Calculations on Si on Hf's site next to W on Hf's site in HfZrO4 (Pc) (polar orthorhombic phase, Hf and Zr in alternate (001) planes, charge 0, spin 1, about C1 symmetry, nucleus: Zr with 7 O at 2.11 to 2.30 Å, 3.36 Å from the atom with the most spin) with PBEsol on HSE06 geometries (remark: not checked against measurements) yield a quadrupolar coupling constant of ⁹¹Zr of -39.7 MHz.
Calculations on a nearest-neighbor Nb$_{Zr}$–Y$_{Zr}$ pair in m-ZrO$_{2}$ (charge +1, spin 1/2, about C1 symmetry, nucleus: Zr with 7 O at 2.03 to 2.34 Å, 2.17 Å from the atom with the most spin) with DD-PBE0 on HSE06 geometries yield a quadrupolar coupling constant of ⁹¹Zr of 24.4 MHz and a local spin population from Voronoi analysis of -0.015 electrons.